First-principles data

crystal & space group & system & method & result \\
\hline
cubic FeMnRh$_{2}$ & Fm$\bar{3}$m, cubic & neutral iron vacancy, at the Fe-rich extreme & r2SCAN meta-GGA & energy of formation 3.13 eV \\
NiPSe & P213 & (210) surface, no spin & r2SCAN meta-GGA & surface energy σ 0.57 J m⁻² \\
V3Ga2N & P4132 & (211) surface & r2SCAN meta-GGA & surface energy σ 1.99 J m⁻² \\
trigonal Cs$_{2}$Sc$_{9}$Te$_{12}$ & P$\bar{3}$1m, trigonal & - & r2SCAN meta-GGA & formation energy per atom -1.43 eV per atom \\